Within r²SCAN+U, perovskite YFeO3 is found to have an yttrium 4d occupation number per atom of 1.2, a centroid of the occupied Y 4d PDOS (E_VBM = 0) of -3.06 eV, an iron 3d occupation number per atom of 5.7, a centroid of the occupied Fe 3d PDOS (E_VBM = 0) of -5.45 eV, an oxygen 2p occupation number per atom of 5.1 and a centroid of the occupied O 2p PDOS (E_VBM = 0) of -2.48 eV.